First-principles data

formula	case	functional	remark	shift in adsorption energy vs. the clean surface (positive if weaker) [eV]
N2H4 adsorbed on Ru(10-15) precovered with p-cymene at 0.6 molecules per nm²	1.69 nm² cell, cymene: p-cymene	RPBE//rev-vdW-DF2	the same calculation in rev-vdW-DF2 missed its lab check on clean surfaces; the search may have missed a lower arrangement of the layer; the clean surface's cell may differ in width	0.24